Calculations on orthorhombic LiFeF4 [Cmmm] with r2SCAN+U yield a magnetization M of 0.00 μ_B/atom.
With DFT (r2SCAN), we obtain for VNiAs2 [Pnma] an average volume per atom of 14.1 Å³/atom.
Calculations on CdGeI4 [C2/m] with r2SCAN+D4 yield a ΔE_f of -0.51 eV atom⁻¹.
Calculations on tetragonal RbZn4Sb3 [P4/mmm] with r2SCAN+rVV10 yield a mass density of 5.61 g/cm³, an energy relative to the most stable decomposition products of 17 meV atom⁻¹, a cohesive energy (E_coh) of 2.20 eV atom⁻¹ and a DOS at the Fermi level of 0.13 per eV per atom.
Calculations on ScTaN2 [P63/mmc] with DFT (PBE) yield a ΔE_f of -1.64 eV atom⁻¹.
With DFT (r2SCAN), we obtain for LaIr2Si2 [I4/mmm] a bulk elastic modulus of 156 GPa.
With DFT (PBE), we obtain for tetragonal LuCo2Si2 [I4/mmm] a mass density of 8.16 g/cm³, an energy relative to the most stable decomposition products of -76 meV atom⁻¹, a cohesive energy (E_coh) of 5.47 eV atom⁻¹ and a DOS at the Fermi level of 0.52 per eV per atom.
Calculations on trigonal Ti4Mo2Al3 [P-31m] with DFT (PBE) yield a ΔE_f of -0.33 eV atom⁻¹.
With DFT (r2SCAN), we obtain for orthorhombic CeFe3Al2 [Cmmm] a mass density of 6.12 g/cm³, an energy relative to the most stable decomposition products of 99 meV atom⁻¹, a cohesive energy (E_coh) of 4.38 eV atom⁻¹ and a DOS at the Fermi level of 0.87 per eV per atom.
With r2SCAN+U, we obtain for tetragonal K13Fe4O17 [I-4] a maximum on-site magnetic moment of 2.33 μ_B, a net magnetization of 0.00 T and an energy gain of the FM state over the most stable alternative spin configuration of -2 meV per magnetic atom.
Calculations on monoclinic MgZnSi2O6 [C2/c] with DD-r2SCANH with spin-orbit coupling yield a difference between the lowest direct and fundamental band gaps (E_dir − E_g) in DD-r2SCANH of 0.22 eV.
With DFT (PBE), we obtain for monoclinic Mn3O2S [Cc] a magnetization M of 0.00 μ_B/atom.
Calculations on rhombohedral TlLuS2 [R3m] with r2SCAN+rVV10 (remark: the crystal is unstable) yield an energy required to release solid S of 1.72 eV atom⁻¹.
With DFT (r2SCAN), we obtain for VCo5Pt2 [Pmmn] a magnetization M of 0.93 μ_B/atom.
Calculations on tetragonal ThTiO4 [I41/amd] with hybrid DFT (HSE06) yield a theoretical E_gap of 5.56 eV.
With DFT (r2SCAN), we obtain for tetragonal CaZrNi2Bi2 [P-4m2] a magnetization M of 0.00 μ_B/atom.